DFT results

Q: What does r²SCAN+rVV10 give for KMgF₃(100) deposited on GaAs(100)?
A: The work of separation is 0.645 J/m2, the shortest film–substrate distance is 2.04 angstrom and the interface dipole is -0.663 eV.

Task: estimate the r²SCAN+rVV10 result for PtCoO₂(112̄0) deposited on Zr₃AlN(001).
Answer: work of separation 4.32 J/m2, shortest film–substrate distance 2.08 angstrom and contact potential difference 1.30 eV

Task: estimate the r²SCAN+rVV10 result for β-W(100) deposited on LaNi₂(100).
Answer: work of separation 4.57 J/m2, shortest film–substrate distance 2.46 angstrom and contact potential difference 1.54 eV

Q: What does r²SCAN+rVV10 give for AgI(110) deposited on CuInS₂(110), fit 2?
A: The work of separation is 0.358 J/m2, the shortest film–substrate distance is 2.43 angstrom and the interface dipole is 0.0732 eV.

Q: What does r²SCAN+rVV10 give for MgAl₂O₄(110) deposited on Bi₂S₃(100)?
A: The work of separation is 0.625 J/m2, the shortest film–substrate distance is 2.41 angstrom and the interface dipole is 0.515 eV.

Task: estimate the r²SCAN+rVV10 result for LaCuO₂(011̄2) deposited on tetragonal BaTiO₃(100).
Answer: work of separation 1.68 J/m2, shortest film–substrate distance 1.85 angstrom and interface dipole -0.814 eV

Q: What does r²SCAN+rVV10 give for Fm-3m K2Te(110) on F-43m InP(110)?
A: The work of separation is 0.584 J/m2, the shortest film–substrate distance is 2.86 angstrom and the interface dipole is -1.74 eV.

Q: What does r²SCAN+rVV10 give for Pt₂Si(101) deposited on cubic ZnS(110) (remark: this method failed a lab check: work of separation)?
A: The work of separation is 1.03 J/m2.

Task: estimate the r²SCAN+rVV10 result for Ti₅Si₃(0001) deposited on Ir(111).
Answer: work of separation 5.69 J/m2, shortest film–substrate distance 2.41 angstrom and contact potential difference -2.52 eV

Task: estimate the r²SCAN+rVV10 result for cubic GeTe(110) deposited on AlF₃(101̄4).
Answer: work of separation 0.320 J/m2, shortest film–substrate distance 2.57 angstrom and interface dipole -1.66 eV

Q: What does r²SCAN+rVV10 give for Pt(100) deposited on Sr₂Nb₅O₉(001)?
A: The work of separation is 2.63 J/m2, the shortest film–substrate distance is 2.42 angstrom and the contact potential difference is 2.90 eV.

Task: estimate the r²SCAN+rVV10 result for CaPtF₆(011̄2) deposited on Cu₂CdSnTe₄(101).
Answer: work of separation 0.491 J/m2, shortest film–substrate distance 2.00 angstrom and interface dipole 1.80 eV

Task: estimate the r²SCAN+rVV10 result for SrGa₄(101) deposited on MgGeAs₂(110), fit 2 (remark: this method failed a lab check: work of separation).
Answer: work of separation 1.32 J/m2

Q: What does r²SCAN+rVV10 give for Ag₂GeS₃(110) deposited on SnO₂(110), fit 2?
A: The work of separation is 1.07 J/m2, the shortest film–substrate distance is 1.87 angstrom and the interface dipole is -0.198 eV.

Task: estimate the r²SCAN+rVV10 result for cubic CsPbBr₃(110) deposited on WS₂(0001).
Answer: work of separation 0.176 J/m2, shortest film–substrate distance 3.28 angstrom and interface dipole 0.234 eV

Q: What does r²SCAN+rVV10 give for Cmc21 MoP2(010) on Pm-3m MgAg(110)?
A: The work of separation is 1.45 J/m2, the shortest film–substrate distance is 2.43 angstrom and the contact potential difference is 0.801 eV.